orthorhombic Sr2Y4Au4ZnAgIn6 (Imm2) by hybrid DFT (HSE06) => volume 23.9 Å³ per atom
cubic CuBC4N4 (P-43m), biaxial ε∥ = -2%, (110) plane by hybrid DFT (HSE06) => crystal density 1.864 g/cc, average nearest-neighbor distance 1.275 Å, min. C–1NN distance 1.150 Å, longest center-to-vertex distance in the C coordination polyhedron 1.151 Å, εzz (z normal to the (110) plane) 2.727 % [lab value: unstrained CuBC4N4 (P-43m): density 1.94 g/cm³ (experimental density, not X-ray)]
Li8Cu (I4/mmm), -2% biaxial strain in the (100) plane by DFT (PBEsol) => electronic density of states near the Fermi level (within about 0.2 eV) 0.447 states/eV per atom, elastic strain energy 1.769 meV atom⁻¹, average in-plane normal stress (+ tensile, − compressive) -0.585 GPa
orthorhombic Zr3SnSi (Cmmm) by vdW-DF-cx (remark: doubtful: it includes the strain energy of another functional's geometry) => ΔEf -0.74 eV/atom